DFT results

LiRbGeF$_6$ (P312), +1% (11$\bar{2}$0) biaxial strain | PBEsol0 | calculated smallest direct gap: 9.393 eV | median energy of the optical transitions: 19.36 eV
ordered AlP$_{0.5}$As$_{0.5}$ (P$\bar{4}$m2), using the Ga$_2$PAs cell parameters | PBE0@PBE | calculated smallest direct gap: 2.763 eV